Computed values

According to B2GP-PLYP-D3(BJ)//ωB97X-D3(BJ), the electron-induced heterolytic cleavage IrBr2 → IrBr⁺ + Br⁻ in the gas phase (remark: not checked against measurements) has a thermochemical threshold energy at 0 K of 9.00 eV. According to ωB97M-V//r2SCAN+rVV10, W(CO)6 on hydroxylated bixbyite Y2O3(111) with 3.1 bridging OH per nm² (undissociated, 0.52 molecules/nm²) (remark: not checked against measurements) has an adsorption energy (negative if bound) of -1.45 eV. According to DFT-r2SCAN, an O atom (bonded to 2 In and 2 Zn; 2.99 Å from the defect) at interstitial H (charge +1; as a hydroxyl; nearest metals Ga at 2.3 Å, Zn at 2.4 Å, Zn at 2.6 Å, In at 2.8 Å and In at 2.8 Å) in am-InGaZnO4 (remark: such values missed their lab check; a learned potential made the glass; includes a lasting rearrangement of the glass) has a quadrupole coupling C_Q of ¹⁷O of 1.12 MHz and a field-gradient asymmetry η of 0.82. According to LAK on r2SCAN geometries, an O atom (bonded to 3 Ga; to 4 Ga without the defect; 2.93 Å from the defect) at an O vacancy (charge +2; the missing O was bonded to 3 Ga; nearest metals Ga at 2.4 Å, Ga at 2.4 Å, Ga at 3.0 Å, Ga at 3.2 Å and Ga at 3.5 Å) in am-Ga2O3 (remark: such values missed their lab check; a learned potential made the glass; includes a lasting rearrangement of the glass) has a quadrupole coupling C_Q of ¹⁷O of -3.57 MHz.